| compound | symmetry | case | functional | mean radial displacement of the defect's first coordination shell (positive outward) [angstrom] | maximum host-atom displacement [angstrom] |
|---|---|---|---|---|---|
| Hf2SSe7Ta2 | P3m1 | neutral vacant hafnium site (VHf) (site 1 of 2), 36-site supercell | r2SCAN+D3(BJ) | 0.365 | 0.871 |
| SrLaCuTe3 | P-1 | neutral Sr vacancy, 36-atom cell | r2SCAN meta-GGA | 0.007 | 0.133 |